When a Be substitutional on Ga next to a N monovacancy in GaN (M_tot = 1 μ_B at q = +1, M_tot = 0 μ_B at q = 0) is calculated with HSE (remark: one charge is never the lowest (negative U)), the ΔQ (+1/0) is 3.59 amu^½ Å and the maximum displacement of any atom between the q = +1 and q = 0 geometries is 0.24 Å.

We ran PBEsol ΔSCF on r2SCAN+rVV10 geometries on an O atom (bonded to C, and to Hf of the surface; O-C 1.16 Å, O-surface Hf 2.50 Å) of intact adsorbed Co(CO)3(NO) on hydroxylated monoclinic HfO2(-111), with 2.3 terminal OH and 2.3 bridging OH per nm² (coverage 0.76 per nm²) (remark: not checked against measurements; a bond of the surface opens) and found that its ΔBE(O 1s) vs. O bonded to C in Co(CO)3(NO)(g) is -1.75 eV.

We ran BEEF-vdW on rescaled rev-vdW-DF2 geometries on subsurface carbon occupying an interstitial position in Mo(111) (C coverage of 1.9 atoms/nm², most favorable site 2.15 to 4.3 Å beneath the surface) (remark: the same calculation in rev-vdW-DF2 missed its lab check on pure metals) and found that its absorption energy E_abs (C from gaseous CH4 minus 2 H2, negative values exothermic) is 2.22 eV and its energy relative to adsorbed C is 0.95 eV.

We ran r²SCAN on the Si_2O≡Si• dangling bond with added OH, near the Al2O3/Si(001) interface (0.6 Å inside the Si from interface 1, where its top (001) surface meets Al2O3) (remark: one site in one model; shallow levels aren't counted; a lower structure may be missing) and found that its stable defect charge state q from VBM to CBM of Si is 0.00 e.

We ran r²SCAN on a Cl substitutional on S next to an O substitutional on S in 2H-MoS2 (2H polytype, at the measured lattice, charge 0, Cs symmetry, local vibrational mode: the 2nd highest of 3) and found that its harmonic wavenumber is 506 cm-1 and its harmonic frequency ω with the defect oxygen atom labeled as ¹⁸O instead of ¹⁶O is 482 cm-1.

When a freestanding (0001) thin film (t = 0.71 nm) of hexagonal WC in P-6m2, No. 187 (ordered array of 6.8 nitrogen adatoms per nm² on the upper face of 5 atomic layers ending in tungsten on both sides) is calculated with r²SCAN (remark: this method missed its lab check on elements' work functions), the WF (avg. of top and bottom faces) is 5.54 eV.

When gaseous Ga(hfac) (name: (hexafluoroacetylacetonato)gallium) is calculated with G0W0@ωB97X-D3(BJ)//ωB97X-D3(BJ) (remark: not checked against measurements), the electron binding energy of occupied level 26, numbered downward from the highest with degenerate levels taken together is 38.4 eV and the electron binding energy of occupied level 27, numbered downward from the highest with degenerate levels taken together is 41.2 eV.

When the reaction Si-C + HBr → Si-Br + H-C of one molecule with one Si-C bond in hydrogenated amorphous silicon carbide (a-SiC:H, 42 at.% H, Si40C44H60 cell) (at one 1.88 Å bond picked as typical, with the attacked Si bonded to 3 C and 1 Si, and the leaving C to 2 H and 2 Si at angles of 101°, 113° and 116° to the bond, at the transition state) is calculated with r2SCAN+rVV10 (remark: the glass is a bond-switching model; other bonds change too; a higher saddle may lie on the way), the imaginary frequency ν‡ with the rest of the glass network frozen is 329 cm-1, the Si–C distance (attacked atom to leaving atom) is 1.98 Å, the Si–Br distance (attacked atom to the molecule's Br) is 3.61 Å, the distance between the Br of the molecule and the transferred H is 1.68 Å and the distance between the leaving C and the transferred H is 1.37 Å.

We ran r2SCAN+rVV10 on an uncharged 180° domain wall in the NbOI2-prototype NbOF2 monolayer (started within a pair of chains, two walls per 2 cells) (remark: not checked against measurements; the wall may be at a saddle, and functionals differ widely) and found that its wall line energy γDW (negative values indicate a preference for stripes) is -1.31 meV/Å and its ratio of the peak polar displacement between domain walls to that of the monodomain layer is 1.08.

When the Cl-N complex (off-center substitutional Cl at the Ru site, interstitial N) in Ru in P63/mmc (96-site cell, d(Cl–N) = 4.41 Å, 1 host neighbor in common, CN(Cl–Ru) = 4, CN(N–Ru) = 5) is calculated with r²SCAN (remark: not checked against measurements; may include binding to the vacancy beside Cl; the interaction reaches far, so further shells and periodic images may matter; may not be converged with the k-mesh), the Eb (positive if bound) is 0.109 eV.

We ran HSE06 on r2SCAN geometries on an O atom (bonded to 3 Ga; 1.81 Å from the defect) at an O vacancy (charge 0; the missing O was bonded to 3 Ga; nearest metals Ga at 1.5 Å, Ga at 1.5 Å, Ga at 2.0 Å, Ga at 3.2 Å and Zn at 3.3 Å) in amorphous Ga-Zn oxide (Ga:Zn = 5:1) (remark: such values missed their lab check; a learned potential made the glass) and found that its ¹⁷O QCC (C_Q) is -5.78 MHz.

When an O atom (bonded to 1 Ga and 3 Zn; 3.76 Å from the defect) at interstitial H (charge -1; as H on metal; nearest metals Ga at 1.5 Å, Ga at 3.3 Å, Zn at 3.3 Å, Ga at 3.3 Å and Ga at 3.4 Å) in amorphous gallium-zinc oxide (2:1 Ga:Zn) is calculated with LAK on r2SCAN geometries (remark: such values missed their lab check; a learned potential made the glass; usually not the lowest form at this charge; includes a lasting rearrangement of the glass), the ¹⁷O QCC (C_Q) is -2.04 MHz.

When vacancy-assisted Zn migration in cubic RuSi in Pm-3m, No. 221 (substitutional on the Ru site, paired with V_Ru) is calculated with r²SCAN, the Bader charge on Zn at the saddle point is 0.33 e, the m_Zn at the TS is 0 μB, the transition-state relaxation volume is 6.0 Å3, the minimum Zn-Si distance at the transition state is 2.57 Å and the minimum Zn-Ru distance at the transition state is 2.77 Å.

When a single interstitial K atom in a-Cu50Zr50 (starting positions at the largest voids, after relaxation, mean over sites) is calculated with RPBE on r2SCAN geometries (remark: not checked against measurements; a learned potential made the glass), the solution energy with respect to elemental bulk K is 3.77 eV and the E_sol at the TS of the minimum-barrier hop (vs. bulk K) is 4.60 eV.

We ran r2SCAN ΔSCF on r2SCAN+rVV10 geometries on a V atom (in Cl2H2NV; bonded to N and 2 Cl, and to O of the surface) of the adsorbed product of the step O-VCl3* + NH3 → O-VCl2(NH2)* + HCl (earlier: VCl4 binds at O-H and loses Cl as HCl) on α-cristobalite SiO2(101) with 4.9 single silanols per nm² (coverage 0.61 per nm²) (remark: not checked against measurements; the product may have lower forms; about the mean of a spin-split line; less sure for a transition metal in a compound) and found that its initial-state part of the V 2p3/2 BE shift, referenced to V bonded to O and 3 Cl in gaseous VOCl3 is -1.54 eV.

When the reaction Ir(CH2CHCHCH)(Cp)* → Ir(Cp)* + CH2CHCHCH* on Ir(100) is calculated with RPBE//rev-vdW-DF2 (remark: this method puts whole depositions too far uphill), the ΔrE for separately adsorbed species is -1.00 eV.

We ran r2SCAN + T-matrix on interstitial H in ZnInGaO4 in R3m (ordered model, charge +1) (remark: not checked against measurements; the defect's scattering is probably a little low; a charged defect's resonance can depend on the cell's size; the real, disordered material conducts heat much less well; rough, as an atom is too loosely held to be harmonic) and found that its lowest-lying phonon scattering resonance frequency, phase-shift derived, sharp or broad is 2.4 THz.

We ran transition-state theory on r2SCAN+rVV10 on the reaction H2O(g) → OH* + H* (dissociative adsorption; OH goes to the Ga atom and H to the Sb atom) at two bonded surface atoms (bare Ga and bare Sb) on GaSb(110) clean surface (1.58 nm² surface cell) (remark: this method missed its lab check on barriers) and found that its decadic logarithm of the rate per available site in 1/s, from the gas phase over the barrier, at 1 Torr and 400 °C is -1.9, its decadic logarithm of the rate per available site in 1/s, from the gas phase over the barrier, at 1 Torr and 550 °C is -1.0, its decadic logarithm of the rate per available site in 1/s, from the gas phase over the barrier, at 1 Torr and 700 °C is -0.3, its log k (base 10, s⁻¹) referenced to the adsorbed state, T = 400 °C is 2.8, its log k (base 10, s⁻¹) referenced to the adsorbed state, T = 550 °C is 4.7 and its log k (base 10, s⁻¹) referenced to the adsorbed state, T = 700 °C is 6.0.

When an O monovacancy next to H in an interstitial position in tetragonal ZrSiO4 in I41/amd, No. 141 (charge 0, spin 1/2, about Cs symmetry, nucleus: Zr with 7 O at 2.09 to 2.30 Å and 1 H at 2.36 Å, 3.76 Å from the atom with the most spin) is calculated with HSE (remark: hardly checked against measurements for such a metal; this charge is never the stable one; much of the isotropic part may be the PAW potential's error; the isotropic part is numerically unsure by about 3 MHz; the orbital term is left out, and may be large; the isotropic part lacks core polarization), the A(⁹¹Zr) principal value (smallest in magnitude) is 2.33 MHz, the zirconium-91 principal hyperfine coupling (intermediate in magnitude) is 11.0 MHz and the largest-magnitude principal value of the ⁹¹Zr hyperfine tensor is 26.5 MHz.

When B on Si's site next to interstitial F in zinc-blende SiGe in F-43m (an ordered alloy, charge -1, spin 1/2, about C3v symmetry, nucleus: F with 1 B at 1.43 Å, part of the defect, 2.2 Å from the atom with the most spin) is calculated with HSE (remark: this charge is never the stable one; probably depends on the cell's size; in a test radical the isotropic part was over 25% off the all-electron value), the ¹⁹F isotropic hfc constant is 422 MHz and the ¹⁹F dipolar hyperfine coupling T (A∥ = A_iso + 2T) is 17.7 MHz.

We ran PBEsol ΔSCF on r2SCAN+rVV10 geometries on a surface Ti atom (bonded to 5 O, and to F of the adsorbate; 0.4 Å below the adsorbate-free surface's top heavy atom; one of 2 alike) beside reacted XeF2 (split into Xe (with no bond to the surface) and 2 × F (on Ti)) on clean (101)-oriented anatase-type TiO2 surface (areal coverage of 0.86 per square nanometer) (remark: its lab check passed, but had no case like this; its calibration, in a metal, may not carry over; other products may be lower; less sure, as electrons probably drifted into a level that the hole pulls down; less sure for a transition metal in a compound) and found that its Ti 2p3/2 core ionization energy (relative to the vacuum level of the surface with no adsorbate, calibrated using one experimental peak) is 463.12 eV.

When a La substitutional on Zr next to an O monovacancy in ZrHfO4 in Pc, No. 7 (polar orthorhombic phase, Hf and Zr in alternate (001) planes, charge -1, on the O site with 2 Zr at 2.04 to 2.16 Å and 1 Hf at 2.13 Å, atom: Zr with 6 O at 2.03 to 2.27 Å, 2.2 Å from the defect) is calculated with r2SCAN ΔSCF (remark: such values missed their lab check, which had only other elements), the Zr 3d binding energy shift with respect to the pristine bulk is -1.32 eV, the Zr 3d initial-state CLS vs. defect-free bulk is -0.62 eV and the screening contribution to the Zr 3d binding-energy shift with respect to the pristine crystal is -0.70 eV.

We ran HSE06 (relaxed in HSE06) on oxygen interstitial (O_i) in amorphous Ga-Zn oxide with Ga:Zn = 1:1 (remark: a learned potential made the glass; not checked against measurements; a lower hop is often missed) and found that its standard deviation over sites of the lowest single-hop barrier (charge -2, the spare oxide ion moves on) is 0.37 eV.

We ran HSE on a N substitutional on O next to H in an interstitial position in A-La2O3 (charge -1, spin 1/2, on the O site with 6 La at a mean 2.73 Å, about C3v symmetry, nucleus: La with 7 O at 2.30 to 2.78 Å, 4.6 Å from the atom with the most spin, mean of 3 alike) (remark: this charge is never the stable one) and found that its Voronoi spin population of the atom is 0.005 electrons, its integrated d spin density inside the atomic PAW sphere is 0.003 electrons and its f component of the site's PAW-sphere spin magnetisation is 0.002 electrons.